- diamond cubic Si (Fd-3m), Ti on Si's site, charge -1, spin 1/2, about D2d symmetry, nucleus: Si with 4 Si at 2.34 to 2.36 Å, 5.98 Å from the atom with the most spin, mean of 8 alike: r²SCAN on HSE06 geometries (remark: sensitive to the k-mesh; the isotropic part lacks core polarization) ²⁹Si Fermi contact term 1.77 MHz, anisotropic ²⁹Si hyperfine constant b (A∥ = a + 2b) -0.38 MHz